When Mg16AgAl12 (space group R3m) is calculated with DFT-r2SCAN, the worst-axis ρ0λ is 20.5 ×10⁻¹⁶ Ω m².
When Hf₄ON (space group P2₁/c) is calculated with DFT-r2SCAN, the worst-axis ρ0λ is 29.6 ×10⁻¹⁶ Ω m².
When Y₄AlSe₃ (space group Cmmm) is calculated with r²SCAN+rVV10, the worst-axis ρ0λ is 26.9 ×10⁻¹⁶ Ω m².
When Ba₂Mg₄Sn₃Ge (space group P-4m2) is calculated with DFT-r2SCAN, the worst-axis ρ0λ is 599 ×10⁻¹⁶ Ω m².
When La₆Ga₅Al (space group Immm) is calculated with DFT-r2SCAN, the worst-axis ρ0λ is 28.2 ×10⁻¹⁶ Ω m².
When Sn₃As (space group Pmm2) is calculated with r²SCAN+rVV10, the worst-axis ρ0λ is 16.5 ×10⁻¹⁶ Ω m².
We ran DFT-r2SCAN on α-ThC₂ and found that its worst-axis ρ0λ is 27.5 ×10⁻¹⁶ Ω m².
When Ru₃Rh₁₃ (space group Amm2) is calculated with DFT-r2SCAN, the worst-axis ρ0λ is 5.65 ×10⁻¹⁶ Ω m².